Relaxed structures from a DFT study of Ge on Si's site at the Si core of the Frank partial of vacancy type in SiC (P63mc)

They can include metastable forms and reference structures, such as a clean host or a free molecule. Learned potentials proposed many of the starting structures, and made any amorphous part.

The defect in the perfect supercell (C384GeSi383), relaxed in r2SCAN:
768
Lattice="15.992 -20.1532 0 15.992 20.1532 0 0 0 12.3107" pbc="T T T"
Ge 15.992 -20.148 0
C 15.992 -18.193 0
Si 17.777 -17.618 0
C 17.774 -15.728 0
Si 15.992 -15.112 0
C 10.661 -13.227 0
C 15.992 -13.224 0
C 21.323 -13.227 0
Si 14.215 -12.594 0
Si 19.546 -12.594 0
C 8.884 -10.702 0
C 14.215 -10.7 0
C 19.546 -10.7 0
Si 10.661 -10.077 0
Si 15.992 -10.076 0
Si 21.323 -10.077 0
C 10.662 -8.189 0
C 15.992 -8.188 0
C 21.323 -8.189 0
Si 7.108 -7.559 0
Si 12.438 -7.557 0
Si 17.769 -7.557 0
Si 23.099 -7.558 0
C 7.109 -5.664 0
C 12.439 -5.663 0
C 17.769 -5.663 0
C 23.099 -5.664 0
Si 5.332 -5.041 0
Si 10.662 -5.04 0
Si 15.992 -5.039 0
Si 21.323 -5.039 0
Si 26.653 -5.041 0
C 5.332 -3.152 0
C 10.662 -3.151 0
C 15.992 -3.151 0
C 21.322 -3.151 0
C 26.652 -3.152 0
Si 3.555 -2.523 0
Si 8.886 -2.52 0
Si 14.216 -2.52 0
Si 19.545 -2.52 0
Si 24.875 -2.52 0
C 3.554 -0.627 0
C 8.886 -0.625 0
C 14.216 -0.625 0
C 19.545 -0.625 0
C 24.873 -0.625 0
C 30.143 -0.647 0
Si 5.332 -0.002 0
Si 10.662 -0.002 0
Si 15.992 -0.001 0
Si 21.322 -0.001 0
Si 26.649 -0.002 0
C 5.332 1.887 0
C 10.662 1.887 0
C 15.992 1.887 0
C 21.322 1.887 0
C 26.652 1.887 0
Si 7.109 2.518 0
Si 12.439 2.518 0
Si 17.769 2.518 0
Si 23.099 2.518 0
Si 28.43 2.52 0
C 7.108 4.413 0
C 12.438 4.413 0
C 17.769 4.413 0
C 23.099 4.413 0
C 28.43 4.415 0
Si 5.331 5.037 0
Si 10.662 5.037 0
Si 15.992 5.037 0
Si 21.323 5.037 0
Si 26.653 5.038 0
C 10.662 6.925 0
C 15.992 6.925 0
C 21.323 6.925 0
Si 8.885 7.556 0
Si 14.215 7.556 0
Si 19.546 7.556 0
Si 24.876 7.557 0
C 8.884 9.451 0
C 14.215 9.451 0
C 19.546 9.451 0
Si 10.661 10.074 0
Si 15.992 10.074 0
Si 21.323 10.074 0
C 10.661 11.963 0
C 15.992 11.963 0
C 21.323 11.962 0
Si 12.438 12.593 0
Si 17.769 12.594 0
C 12.437 14.487 0
C 17.769 14.489 0
Si 15.992 15.116 0
C 15.992 17.01 0
Si 14.203 17.622 0
Si 15.099 -17.618 1.545
C 15.101 -15.728 1.543
Si 13.324 -15.111 1.54
Si 18.66 -15.111 1.54
C 13.325 -13.224 1.539
C 18.658 -13.224 1.54
Si 11.549 -12.594 1.539
Si 16.881 -12.594 1.539
C 11.549 -10.7 1.539
C 16.881 -10.7 1.539
C 22.211 -10.701 1.539
Si 7.996 -10.078 1.539
Si 13.326 -10.077 1.539
Si 18.658 -10.077 1.539
C 7.996 -8.19 1.539
C 13.327 -8.188 1.539
C 18.657 -8.188 1.539
C 23.988 -8.19 1.539
Si 9.773 -7.558 1.539
Si 15.104 -7.557 1.539
Si 20.434 -7.558 1.539
Si 25.765 -7.559 1.539
C 9.774 -5.663 1.539
C 15.104 -5.663 1.539
C 20.434 -5.663 1.539
C 25.764 -5.664 1.539
Si 7.997 -5.04 1.539
Si 13.327 -5.039 1.539
Si 18.657 -5.039 1.539
Si 23.988 -5.04 1.539
C 2.67 -3.158 1.54
C 7.997 -3.151 1.539
C 13.327 -3.151 1.539
C 18.657 -3.151 1.539
C 23.987 -3.151 1.539
C 29.315 -3.158 1.542
Si 6.221 -2.521 1.539
Si 11.55 -2.52 1.539
Si 16.881 -2.52 1.539
Si 22.21 -2.52 1.539
Si 27.539 -2.522 1.541
C 6.221 -0.626 1.539
C 11.551 -0.625 1.539
C 16.88 -0.625 1.539
C 22.21 -0.625 1.539
C 27.531 -0.626 1.544
Si 2.679 -0.003 1.548
Si 7.998 -0.002 1.539
Si 13.327 -0.001 1.539
Si 18.657 -0.001 1.539
Si 23.986 -0.002 1.539
Si 29.304 -0.003 1.545
C 2.666 1.888 1.539
C 7.997 1.887 1.539
C 13.327 1.887 1.539
C 18.657 1.887 1.539
C 23.987 1.887 1.539
C 29.318 1.888 1.539
Si 4.444 2.519 1.539
Si 9.774 2.518 1.539
Si 15.104 2.518 1.539
Si 20.434 2.518 1.539
Si 25.764 2.518 1.539
C 4.443 4.414 1.539
C 9.773 4.413 1.539
C 15.104 4.413 1.539
C 20.434 4.413 1.539
C 25.765 4.413 1.539
Si 7.997 5.037 1.539
Si 13.327 5.037 1.539
Si 18.657 5.037 1.539
Si 23.988 5.037 1.539
C 7.996 6.926 1.539
C 13.327 6.925 1.539
C 18.657 6.925 1.539
C 23.988 6.926 1.539
Si 6.22 7.557 1.539
Si 11.55 7.556 1.539
Si 16.881 7.556 1.539
Si 22.211 7.556 1.539
C 11.55 9.451 1.539
C 16.881 9.45 1.539
C 22.211 9.451 1.539
Si 7.996 10.075 1.539
Si 13.327 10.074 1.539
Si 18.657 10.074 1.539
C 13.327 11.963 1.539
C 18.658 11.963 1.539
Si 15.104 12.594 1.538
Si 20.435 12.593 1.539
C 15.103 14.489 1.539
C 20.436 14.487 1.539
Si 13.325 15.109 1.541
Si 18.66 15.109 1.539
Si 16.887 17.622 1.549
C 0.921 -0.647 1.593
C 15.992 -18.265 3.077
Si 17.769 -17.633 3.078
C 17.769 -15.738 3.077
Si 15.992 -15.111 3.08
C 10.661 -13.227 3.078
C 15.993 -13.223 3.079
C 21.323 -13.227 3.078
Si 14.215 -12.594 3.078
Si 19.547 -12.594 3.079
C 8.884 -10.702 3.078
C 14.215 -10.7 3.078
C 19.546 -10.7 3.078
Si 10.661 -10.077 3.078
Si 15.992 -10.077 3.078
Si 21.323 -10.077 3.078
C 10.662 -8.189 3.078
C 15.992 -8.188 3.078
C 21.323 -8.189 3.078
Si 7.108 -7.559 3.078
Si 12.438 -7.558 3.078
Si 17.769 -7.557 3.078
Si 23.099 -7.558 3.078
C 7.109 -5.664 3.078
C 12.439 -5.663 3.078
C 17.769 -5.663 3.078
C 23.099 -5.664 3.078
Si 5.332 -5.041 3.078
Si 10.662 -5.04 3.078
Si 15.992 -5.039 3.078
Si 21.322 -5.04 3.078
Si 26.652 -5.041 3.078
C 5.333 -3.152 3.078
C 10.662 -3.151 3.078
C 15.992 -3.151 3.078
C 21.322 -3.151 3.078
C 26.651 -3.153 3.079
Si 3.557 -2.522 3.079
Si 8.886 -2.52 3.078
Si 14.216 -2.52 3.078
Si 19.545 -2.52 3.078
Si 24.875 -2.52 3.079
C 3.564 -0.626 3.083
C 8.886 -0.625 3.078
C 14.216 -0.625 3.078
C 19.545 -0.625 3.078
C 24.872 -0.626 3.079
C 30.207 -0.627 3.077
Si 0.002 -0.003 3.091
Si 5.337 -0.002 3.08
Si 10.663 -0.002 3.078
Si 15.992 -0.001 3.078
Si 21.322 -0.001 3.078
Si 26.647 -0.002 3.081
C 5.332 1.887 3.078
C 10.662 1.887 3.078
C 15.992 1.887 3.078
C 21.322 1.887 3.078
C 26.652 1.888 3.078
Si 7.109 2.519 3.078
Si 12.439 2.518 3.078
Si 17.769 2.518 3.078
Si 23.099 2.518 3.078
Si 28.429 2.519 3.078
C 7.109 4.413 3.078
C 12.439 4.413 3.078
C 17.769 4.413 3.078
C 23.099 4.413 3.078
C 28.429 4.414 3.078
Si 5.332 5.037 3.078
Si 10.662 5.037 3.078
Si 15.992 5.037 3.078
Si 21.323 5.037 3.078
Si 26.652 5.037 3.078
C 10.662 6.925 3.078
C 15.992 6.925 3.078
C 21.323 6.925 3.078
Si 8.885 7.556 3.078
Si 14.215 7.556 3.078
Si 19.546 7.556 3.078
Si 24.876 7.557 3.078
C 8.884 9.451 3.078
C 14.215 9.45 3.078
C 19.546 9.451 3.078
Si 10.661 10.074 3.078
Si 15.992 10.074 3.078
Si 21.323 10.074 3.078
C 10.661 11.963 3.078
C 15.992 11.963 3.078
C 21.323 11.963 3.078
Si 12.438 12.593 3.078
Si 17.769 12.593 3.078
C 12.437 14.486 3.079
C 17.769 14.487 3.078
Si 15.991 15.109 3.08
C 15.991 16.995 3.082
Si 14.215 17.63 3.078
Si 15.103 -17.634 4.617
C 15.103 -15.739 4.617
Si 13.326 -15.115 4.617
Si 18.658 -15.115 4.617
C 13.327 -13.227 4.617
C 18.658 -13.226 4.617
Si 11.55 -12.596 4.617
Si 16.881 -12.594 4.617
C 11.55 -10.701 4.617
C 16.881 -10.7 4.617
C 22.211 -10.702 4.617
Si 7.996 -10.078 4.617
Si 13.327 -10.077 4.617
Si 18.658 -10.077 4.617
C 7.996 -8.19 4.617
C 13.327 -8.188 4.617
C 18.657 -8.188 4.617
C 23.988 -8.19 4.617
Si 9.773 -7.558 4.617
Si 15.104 -7.557 4.617
Si 20.434 -7.558 4.617
Si 25.765 -7.559 4.617
C 9.774 -5.663 4.617
C 15.104 -5.663 4.617
C 20.434 -5.663 4.617
C 25.764 -5.665 4.617
Si 7.997 -5.04 4.617
Si 13.327 -5.039 4.617
Si 18.657 -5.039 4.617
Si 23.987 -5.04 4.617
C 2.666 -3.152 4.617
C 7.998 -3.152 4.617
C 13.327 -3.151 4.617
C 18.657 -3.151 4.617
C 23.987 -3.152 4.617
C 29.318 -3.153 4.617
Si 6.221 -2.52 4.617
Si 11.551 -2.52 4.617
Si 16.88 -2.52 4.617
Si 22.21 -2.52 4.617
Si 27.541 -2.521 4.617
C 0.89 -0.627 4.624
C 6.224 -0.626 4.618
C 11.551 -0.625 4.616
C 16.88 -0.625 4.617
C 22.209 -0.625 4.617
C 27.54 -0.626 4.617
Si 2.668 -0.002 4.618
Si 7.999 -0.002 4.617
Si 13.328 -0.001 4.616
Si 18.657 -0.001 4.617
Si 23.985 -0.001 4.617
Si 29.317 -0.002 4.617
C 2.666 1.887 4.616
C 7.997 1.887 4.617
C 13.327 1.887 4.617
C 18.657 1.887 4.617
C 23.987 1.887 4.617
C 29.318 1.887 4.616
Si 4.443 2.518 4.617
Si 9.774 2.518 4.617
Si 15.104 2.518 4.617
Si 20.434 2.518 4.617
Si 25.764 2.519 4.617
C 4.443 4.413 4.617
C 9.774 4.413 4.617
C 15.104 4.413 4.617
C 20.434 4.413 4.617
C 25.764 4.414 4.617
Si 7.997 5.037 4.617
Si 13.327 5.037 4.617
Si 18.657 5.037 4.617
Si 23.987 5.037 4.617
C 7.996 6.926 4.617
C 13.327 6.925 4.617
C 18.657 6.925 4.617
C 23.988 6.926 4.617
Si 6.22 7.557 4.617
Si 11.55 7.556 4.617
Si 16.881 7.556 4.617
Si 22.211 7.556 4.617
C 11.55 9.45 4.617
C 16.881 9.45 4.617
C 22.211 9.451 4.617
Si 7.996 10.075 4.617
Si 13.327 10.074 4.617
Si 18.658 10.074 4.617
C 13.326 11.962 4.617
C 18.658 11.963 4.617
Si 15.103 12.592 4.617
Si 20.435 12.594 4.617
C 15.102 14.486 4.617
C 20.435 14.489 4.617
Si 13.326 15.111 4.617
Si 18.658 15.112 4.617
Si 16.881 17.631 4.618
C 15.992 -18.265 6.155
Si 17.769 -17.635 6.155
C 17.769 -15.739 6.155
Si 15.992 -15.115 6.155
C 10.661 -13.227 6.155
C 15.992 -13.226 6.155
C 21.323 -13.227 6.155
Si 14.215 -12.595 6.155
Si 19.546 -12.596 6.155
C 8.885 -10.702 6.155
C 14.215 -10.701 6.155
C 19.546 -10.701 6.155
Si 10.661 -10.078 6.155
Si 15.992 -10.077 6.155
Si 21.323 -10.078 6.155
C 10.662 -8.189 6.155
C 15.992 -8.188 6.155
C 21.323 -8.189 6.155
Si 7.108 -7.559 6.155
Si 12.438 -7.558 6.155
Si 17.769 -7.557 6.155
Si 23.099 -7.559 6.155
C 7.108 -5.664 6.155
C 12.439 -5.663 6.155
C 17.769 -5.663 6.155
C 23.099 -5.664 6.155
Si 5.331 -5.04 6.155
Si 10.662 -5.04 6.155
Si 15.992 -5.039 6.155
Si 21.322 -5.04 6.155
Si 26.652 -5.041 6.155
C 5.332 -3.151 6.155
C 10.663 -3.151 6.155
C 15.992 -3.151 6.155
C 21.322 -3.151 6.155
C 26.652 -3.152 6.155
Si 3.555 -2.521 6.155
Si 8.886 -2.52 6.155
Si 14.216 -2.52 6.155
Si 19.545 -2.52 6.155
Si 24.875 -2.52 6.155
C 3.557 -0.626 6.155
C 8.888 -0.625 6.155
C 14.216 -0.625 6.155
C 19.545 -0.625 6.155
C 24.875 -0.625 6.155
C 30.207 -0.626 6.155
Si 0 -0.002 6.155
Si 5.334 -0.002 6.155
Si 10.664 -0.001 6.155
Si 15.992 -0.001 6.155
Si 21.321 -0.001 6.155
Si 26.652 -0.002 6.155
C 5.332 1.887 6.155
C 10.662 1.887 6.155
C 15.992 1.887 6.155
C 21.322 1.887 6.155
C 26.652 1.887 6.155
Si 7.109 2.518 6.155
Si 12.439 2.518 6.155
Si 17.769 2.518 6.155
Si 23.099 2.519 6.155
Si 28.429 2.518 6.155
C 7.108 4.413 6.155
C 12.439 4.413 6.155
C 17.769 4.413 6.155
C 23.099 4.413 6.155
C 28.43 4.414 6.155
Si 5.331 5.037 6.155
Si 10.662 5.037 6.155
Si 15.992 5.036 6.155
Si 21.322 5.037 6.155
Si 26.653 5.037 6.155
C 10.662 6.925 6.155
C 15.992 6.925 6.155
C 21.323 6.925 6.155
Si 8.885 7.556 6.155
Si 14.215 7.556 6.155
Si 19.546 7.556 6.155
Si 24.876 7.557 6.155
C 8.884 9.451 6.155
C 14.215 9.45 6.155
C 19.546 9.451 6.155
Si 10.661 10.074 6.155
Si 15.992 10.074 6.155
Si 21.323 10.075 6.155
C 10.661 11.963 6.155
C 15.992 11.962 6.155
C 21.323 11.963 6.155
Si 12.438 12.593 6.155
Si 17.769 12.593 6.155
C 12.437 14.488 6.155
C 17.769 14.488 6.155
Si 15.991 15.111 6.155
C 15.991 16.999 6.155
Si 14.214 17.632 6.155
Si 15.103 -17.634 7.694
C 15.103 -15.739 7.694
Si 13.326 -15.115 7.694
Si 18.658 -15.115 7.694
C 13.327 -13.227 7.694
C 18.658 -13.226 7.694
Si 11.55 -12.596 7.694
Si 16.881 -12.594 7.694
C 11.55 -10.701 7.694
C 16.881 -10.7 7.694
C 22.211 -10.702 7.694
Si 7.996 -10.078 7.694
Si 13.327 -10.077 7.694
Si 18.658 -10.077 7.694
C 7.996 -8.19 7.694
C 13.327 -8.188 7.694
C 18.657 -8.188 7.694
C 23.988 -8.19 7.694
Si 9.773 -7.558 7.694
Si 15.104 -7.557 7.694
Si 20.434 -7.558 7.694
Si 25.764 -7.559 7.694
C 9.774 -5.663 7.694
C 15.104 -5.663 7.694
C 20.434 -5.663 7.694
C 25.764 -5.665 7.694
Si 7.997 -5.04 7.694
Si 13.327 -5.039 7.694
Si 18.657 -5.039 7.694
Si 23.987 -5.04 7.694
C 2.666 -3.152 7.694
C 7.998 -3.152 7.694
C 13.327 -3.151 7.694
C 18.657 -3.151 7.694
C 23.987 -3.152 7.694
C 29.318 -3.153 7.694
Si 6.222 -2.521 7.694
Si 11.551 -2.52 7.694
Si 16.88 -2.52 7.694
Si 22.21 -2.52 7.694
Si 27.541 -2.521 7.694
C 0.89 -0.626 7.686
C 6.224 -0.626 7.693
C 11.551 -0.625 7.694
C 16.88 -0.625 7.694
C 22.209 -0.625 7.694
C 27.54 -0.626 7.694
Si 2.668 -0.002 7.693
Si 7.999 -0.002 7.693
Si 13.328 -0.001 7.694
Si 18.657 -0.001 7.694
Si 23.985 -0.001 7.693
Si 29.318 -0.002 7.694
C 2.666 1.887 7.694
C 7.997 1.887 7.694
C 13.327 1.887 7.694
C 18.657 1.887 7.694
C 23.987 1.887 7.694
C 29.318 1.887 7.694
Si 4.443 2.518 7.694
Si 9.774 2.518 7.694
Si 15.104 2.518 7.694
Si 20.434 2.518 7.694
Si 25.764 2.519 7.694
C 4.443 4.413 7.694
C 9.774 4.413 7.694
C 15.104 4.413 7.694
C 20.434 4.413 7.694
C 25.764 4.414 7.694
Si 7.997 5.037 7.694
Si 13.327 5.037 7.694
Si 18.657 5.037 7.694
Si 23.987 5.037 7.694
C 7.996 6.926 7.694
C 13.327 6.925 7.694
C 18.657 6.925 7.694
C 23.988 6.926 7.694
Si 6.22 7.557 7.694
Si 11.55 7.556 7.694
Si 16.881 7.556 7.694
Si 22.211 7.556 7.694
C 11.55 9.45 7.694
C 16.881 9.45 7.694
C 22.211 9.451 7.694
Si 7.996 10.075 7.694
Si 13.327 10.074 7.694
Si 18.658 10.074 7.694
C 13.326 11.962 7.694
C 18.658 11.963 7.694
Si 15.103 12.592 7.694
Si 20.435 12.594 7.694
C 15.102 14.486 7.693
C 20.435 14.489 7.694
Si 13.326 15.111 7.694
Si 18.658 15.112 7.694
Si 16.881 17.631 7.692
C 15.992 -18.265 9.233
Si 17.769 -17.634 9.233
C 17.769 -15.738 9.233
Si 15.992 -15.111 9.231
C 10.661 -13.227 9.233
C 15.993 -13.223 9.232
C 21.323 -13.227 9.233
Si 14.215 -12.594 9.233
Si 19.547 -12.594 9.232
C 8.884 -10.702 9.233
C 14.215 -10.7 9.233
C 19.546 -10.7 9.233
Si 10.661 -10.077 9.233
Si 15.992 -10.076 9.233
Si 21.323 -10.077 9.233
C 10.662 -8.189 9.233
C 15.992 -8.188 9.233
C 21.323 -8.189 9.233
Si 7.108 -7.559 9.233
Si 12.438 -7.558 9.233
Si 17.769 -7.557 9.233
Si 23.099 -7.558 9.233
C 7.109 -5.664 9.233
C 12.439 -5.663 9.233
C 17.769 -5.663 9.233
C 23.099 -5.664 9.233
Si 5.332 -5.041 9.233
Si 10.662 -5.04 9.233
Si 15.992 -5.039 9.233
Si 21.322 -5.04 9.233
Si 26.652 -5.041 9.232
C 5.333 -3.152 9.232
C 10.662 -3.151 9.233
C 15.992 -3.151 9.233
C 21.322 -3.151 9.233
C 26.651 -3.153 9.232
Si 3.557 -2.522 9.232
Si 8.886 -2.52 9.233
Si 14.216 -2.52 9.233
Si 19.545 -2.52 9.233
Si 24.875 -2.521 9.232
C 3.565 -0.626 9.227
C 8.886 -0.625 9.233
C 14.216 -0.625 9.233
C 19.545 -0.625 9.233
C 24.872 -0.626 9.231
C 30.207 -0.627 9.234
Si 0.002 -0.003 9.219
Si 5.337 -0.002 9.23
Si 10.663 -0.002 9.233
Si 15.992 -0.001 9.233
Si 21.322 -0.001 9.233
Si 26.647 -0.002 9.23
C 5.333 1.887 9.233
C 10.662 1.887 9.233
C 15.992 1.887 9.233
C 21.322 1.887 9.233
C 26.652 1.888 9.232
Si 7.109 2.519 9.233
Si 12.439 2.518 9.233
Si 17.769 2.518 9.233
Si 23.099 2.518 9.233
Si 28.429 2.519 9.232
C 7.109 4.413 9.233
C 12.438 4.413 9.233
C 17.769 4.413 9.233
C 23.099 4.413 9.233
C 28.429 4.414 9.233
Si 5.332 5.037 9.233
Si 10.662 5.037 9.233
Si 15.992 5.037 9.233
Si 21.322 5.037 9.233
Si 26.652 5.037 9.233
C 10.662 6.925 9.233
C 15.992 6.925 9.233
C 21.323 6.925 9.233
Si 8.885 7.556 9.233
Si 14.215 7.556 9.233
Si 19.546 7.556 9.233
Si 24.876 7.557 9.233
C 8.884 9.451 9.233
C 14.215 9.45 9.233
C 19.546 9.451 9.233
Si 10.661 10.074 9.233
Si 15.992 10.074 9.233
Si 21.323 10.074 9.233
C 10.661 11.963 9.233
C 15.992 11.963 9.233
C 21.323 11.963 9.233
Si 12.438 12.593 9.232
Si 17.769 12.593 9.233
C 12.437 14.486 9.232
C 17.769 14.487 9.233
Si 15.991 15.109 9.231
C 15.991 16.995 9.229
Si 14.215 17.63 9.233
C 0.921 -0.647 10.718
Si 15.099 -17.618 10.765
C 15.101 -15.728 10.767
Si 13.324 -15.111 10.771
Si 18.66 -15.111 10.771
C 13.325 -13.224 10.772
C 18.658 -13.224 10.771
Si 11.549 -12.594 10.772
Si 16.881 -12.594 10.771
C 11.549 -10.7 10.772
C 16.881 -10.699 10.772
C 22.211 -10.701 10.772
Si 7.996 -10.078 10.772
Si 13.326 -10.077 10.772
Si 18.658 -10.077 10.772
C 7.997 -8.19 10.772
C 13.327 -8.188 10.772
C 18.657 -8.188 10.772
C 23.988 -8.189 10.772
Si 9.773 -7.558 10.772
Si 15.104 -7.557 10.772
Si 20.434 -7.558 10.772
Si 25.765 -7.559 10.772
C 9.774 -5.663 10.772
C 15.104 -5.663 10.772
C 20.434 -5.663 10.772
C 25.764 -5.664 10.772
Si 7.997 -5.04 10.772
Si 13.327 -5.039 10.772
Si 18.657 -5.039 10.772
Si 23.988 -5.04 10.772
C 2.67 -3.158 10.771
C 7.997 -3.151 10.772
C 13.327 -3.151 10.772
C 18.657 -3.151 10.772
C 23.987 -3.151 10.772
C 29.315 -3.158 10.769
Si 6.221 -2.521 10.772
Si 11.55 -2.52 10.772
Si 16.881 -2.52 10.772
Si 22.21 -2.52 10.772
Si 27.539 -2.522 10.77
C 6.221 -0.626 10.772
C 11.551 -0.625 10.772
C 16.88 -0.625 10.772
C 22.209 -0.625 10.772
C 27.531 -0.626 10.767
Si 2.679 -0.003 10.763
Si 7.998 -0.002 10.772
Si 13.327 -0.001 10.772
Si 18.657 -0.001 10.772
Si 23.986 -0.002 10.771
Si 29.304 -0.003 10.766
C 2.666 1.888 10.772
C 7.997 1.887 10.772
C 13.327 1.887 10.772
C 18.657 1.887 10.772
C 23.987 1.887 10.772
C 29.318 1.888 10.771
Si 4.444 2.519 10.771
Si 9.774 2.518 10.772
Si 15.104 2.518 10.772
Si 20.434 2.518 10.772
Si 25.764 2.518 10.772
C 4.443 4.414 10.771
C 9.773 4.413 10.772
C 15.104 4.413 10.772
C 20.434 4.413 10.772
C 25.765 4.413 10.772
Si 7.997 5.037 10.772
Si 13.327 5.037 10.772
Si 18.657 5.037 10.772
Si 23.988 5.037 10.772
C 7.996 6.926 10.772
C 13.327 6.925 10.772
C 18.657 6.925 10.772
C 23.988 6.926 10.772
Si 6.22 7.557 10.772
Si 11.55 7.556 10.772
Si 16.881 7.556 10.772
Si 22.211 7.556 10.772
C 11.55 9.451 10.772
C 16.881 9.45 10.772
C 22.211 9.451 10.772
Si 7.996 10.075 10.772
Si 13.327 10.074 10.772
Si 18.658 10.074 10.772
C 13.327 11.963 10.772
C 18.658 11.963 10.772
Si 15.104 12.594 10.772
Si 20.435 12.593 10.772
C 15.103 14.489 10.772
C 20.436 14.487 10.772
Si 13.325 15.109 10.77
Si 18.66 15.109 10.771
Si 16.887 17.622 10.762
